Simulation summary

transition-state theory on r²SCAN+rVV10 (no better than guessing on published processes) run on clean (0001) surface of cobalt in comparison with amorphous SiO2 bearing 4.1 OH per square nanometer, initial uptake of tricarbonyl(trimethylenemethane)ruthenium with no inhibitor, precursor at 10 Pa (remark: this method missed its lab check on sticking probabilities; first steps on ideal surfaces, not a film's selectivity; one patch of a glass that a learned potential made; the limits are for a further step that takes 1 s or no time; the reference surface relaxed to a lower form; the slab has a lower form; this approach missed its lab check on selectivity; uptake on Co(0001) may be too high) finished: minimum log10 ratio of the uptake rate on Co(0001) to that on SiO2 at 250 °C = 7.3, minimum log10 ratio of the uptake rate on Co(0001) to that on SiO2 at 350 °C = 7.0, upper bound on log10 of the uptake-rate ratio, Co(0001) to SiO2, at 250 °C = 8.8, upper bound on log10 of the uptake-rate ratio, Co(0001) to SiO2, at 350 °C = 10.3